monoclinic HfO$_{2}$ (P2$_{1}$/c), Sn replacing Hf neighboring an O interstitial, charge +1, spin 1/2, about C1 symmetry, nucleus: Sn with 7 O at 2.03 to 2.40 Å, part of the defect, 2.84 Å from the atom with the most spin
functional: PBEsol on HSE06 geometries
site spin magnetisation (Voronoi-cell integration): 0.005 electrons

ZrSiO$_{4}$ (I4$_{1}$/amd), F replacing O neighboring a H interstitial defect, charge +1, spin 1/2, about C1 symmetry, nucleus: O with 1 Si at 1.61 Å and 2 Zr at 2.21 to 2.23 Å, 2.21 Å from the atom with the most spin
functional: r²SCAN on HSE06 geometries
remark: this charge is never the stable one
site spin magnetisation (Voronoi-cell integration): 0.031 electrons

4H-SiC, B replacing Si neighboring a C-on-Si antisite, 4H polytype, charge 0, spin 1/2, on the quasi-cubic site of Si and the quasi-cubic site of Si, about C1 symmetry, nucleus: Si with 4 C at 1.87 to 1.90 Å, 1.9 Å from the atom with the most spin
functional: r²SCAN on HSE06 geometries
site spin magnetisation (Voronoi-cell integration): 0.003 electrons

diamond cubic Si, substitutional Au impurity neighboring a substitutional Ga impurity, charge +1, spin 1/2, about Cs symmetry, nucleus: Si with 4 Si at 2.35 to 2.36 Å, 3.75 Å from the atom with the most spin, mean of 2 alike
functional: HSE
site spin magnetisation (Voronoi-cell integration): 0.030 electrons
s-orbital spin population in the atom's PAW sphere: 0.002 electrons
l = 1 component of the spin population in the atom's PAW sphere: 0.013 electrons
atomic d spin population ρ$_{d}$ (PAW sphere): 0.001 electrons

HfZrO$_{4}$ (hafnium zirconium oxide) (Pc), Al replacing Zr neighboring W replacing Hf, polar orthorhombic phase, Hf and Zr in alternate (001) planes, charge +2, spin 1/2, about C1 symmetry, nucleus: W with 7 O at 1.83 to 2.20 Å, part of the defect, 3.27 Å from the atom with the most spin
functional: HSE
site spin magnetisation (Voronoi-cell integration): -0.002 electrons
atomic d spin population ρ$_{d}$ (PAW sphere): -0.002 electrons

w-AlN, Si replacing Al neighboring a N interstitial, charge +1, spin 1/2, about Cs symmetry, nucleus: Al with 4 N at 1.87 to 1.89 Å, 4.21 Å from the atom with the most spin, mean of 2 alike
functional: PBEsol on HSE06 geometries
site spin magnetisation (Voronoi-cell integration): 0.002 electrons

rutile SnO$_{2}$ (P4$_{2}$/mnm), Ga replacing Sn neighboring a H interstitial defect, charge +1, spin 1/2, about C1 symmetry, nucleus: Sn with 6 O at 2.06 to 2.07 Å, 4.77 Å from the atom with the most spin
functional: DD-PBE0 on HSE06 geometries
site spin magnetisation (Voronoi-cell integration): 0.000 electrons

zinc blende GaP (F$\bar{4}$3m), Cr replacing Ga, charge 0, spin 3/2, about C3v symmetry, nucleus: P with 3 Ga at 2.35 Å and 1 Cr at 2.38 Å, 2.38 Å from the atom with the most spin
functional: r²SCAN on HSE06 geometries
site spin magnetisation (Voronoi-cell integration): 0.013 electrons

alpha-Al2O3 (R-3c), La on Al's site next to interstitial O, charge +2, spin 1, about C1 symmetry, nucleus: La with 11 O at 2.11 to 3.06 Å, part of the defect, 4.18 Å from the atom with the most spin
functional: r²SCAN on HSE06 geometries
site spin magnetisation (Voronoi-cell integration): 0.026 electrons

β-Si3N4 (P63/m), interstitial Rh, charge 0, spin 1/2, about C1 symmetry, nucleus: Si with 4 N at 1.73 to 1.75 Å, 3.18 Å from the atom with the most spin
functional: HSE
site spin magnetisation (Voronoi-cell integration): 0.000 electrons

diamond-cubic Ge (Fd-3m), Ag on Ge's site, at the measured lattice, charge -2, spin 1/2, about Cs symmetry, nucleus: Ge with 3 Ge at 2.43 to 2.45 Å and 1 Ag at 2.48 Å, with the most spin
functional: HSE
remark: probably depends on the cell's size; sensitive to the k-mesh
site spin magnetisation (Voronoi-cell integration): 0.234 electrons
s-orbital spin population in the atom's PAW sphere: 0.027 electrons
l = 1 component of the spin population in the atom's PAW sphere: 0.120 electrons

α-quartz SiO$_{2}$, Zr replacing Si neighboring a Na interstitial defect, charge 0, spin 1/2, about C1 symmetry, nucleus: Zr with 4 O at 1.97 to 2.06 Å, part of the defect and with the most spin
functional: DD-PBE0 on HSE06 geometries
remark: this charge is never the stable one
site spin magnetisation (Voronoi-cell integration): 0.714 electrons

beta-Ga$_{2}$O$_{3}$ (C2/m), F replacing O neighboring Fe replacing Ga, charge 0, spin 2, on the O site with 3 Ga at a mean 1.91 Å and the Ga site with 6 O at a mean 2.00 Å, about C1 symmetry, nucleus: Fe with 5 O at 1.98 to 2.19 Å and 1 F at 2.26 Å, part of the defect and with the most spin
functional: r²SCAN on HSE06 geometries
site spin magnetisation (Voronoi-cell integration): 3.655 electrons

m-ZrO$_{2}$, C replacing O neighboring N replacing O, charge 0, spin 1/2, on the O site with 4 Zr at a mean 2.21 Å and the O site with 3 Zr at a mean 2.09 Å, about C1 symmetry, nucleus: Zr with 5 O at 2.05 to 2.20 Å, 1 N at 2.11 Å and 1 C at 2.17 Å, 2.11 Å from the atom with the most spin
functional: r²SCAN on HSE06 geometries
remark: this charge is never the stable one
site spin magnetisation (Voronoi-cell integration): -0.001 electrons

hafnon (HfSiO$_{4}$), Ti replacing Hf neighboring the Hf vacancy, charge -1, spin 1/2, about C1 symmetry, nucleus: Si with 4 O at 1.61 to 1.69 Å, 1.69 Å from the atom with the most spin
functional: r²SCAN on HSE06 geometries
remark: this charge is never the stable one
site spin magnetisation (Voronoi-cell integration): -0.008 electrons

C (Fd$\bar{3}$m), substitutional Mg impurity neighboring a H interstitial defect, charge 0, spin 1/2, about Cs symmetry, nucleus: C with 4 C at 1.46 to 1.56 Å, 1.46 Å from the atom with the most spin, mean of 2 alike
functional: r²SCAN on HSE06 geometries
site spin magnetisation (Voronoi-cell integration): 0.001 electrons

zinc blende SiGe, vanadium interstitial defect, an ordered alloy, charge 0, spin 1/2, about C3v symmetry, nucleus: V with 4 Si at 2.42 to 2.53 Å and 6 Ge at 2.78 to 2.85 Å, part of the defect and with the most spin
functional: DD-PBE0 on HSE06 geometries
remark: the ground state is unsure
site spin magnetisation (Voronoi-cell integration): 0.902 electrons

zinc blende GaAs, W interstitial defect, charge +2, spin 1, about C3v symmetry, nucleus: Ga with 4 As at 2.40 to 2.55 Å and 1 W at 2.56 Å, 2.56 Å from the atom with the most spin
functional: r²SCAN on HSE06 geometries
site spin magnetisation (Voronoi-cell integration): 0.002 electrons

hexagonal La$_{2}$O$_{3}$, Cr replacing La, charge -1, spin 2, about C1 symmetry, nucleus: La with 7 O at 2.34 to 2.96 Å, 3.98 Å from the atom with the most spin
functional: PBEsol on HSE06 geometries
site spin magnetisation (Voronoi-cell integration): 0.006 electrons